{"formula": "3-atom indium cluster on oxygen-covered Mo(110) (1/2 monolayer, three-fold hollows, 2×1)", "case": "lowest-energy structure found, unreacted with the surface", "xc": "RPBE", "remark": "the same calculation in r2SCAN+rVV10 missed its lab check", "island binding energy per atom with respect to well-separated adatoms (> 0 if bound) [eV]": 0.01, "reaction energy for cluster(N) → cluster(N−1) + isolated adatom, all adsorbed [eV]": -0.01, "average energy per atom needed to remove all atoms of the cluster from the surface to vacuum as free atoms [eV]": 2.05}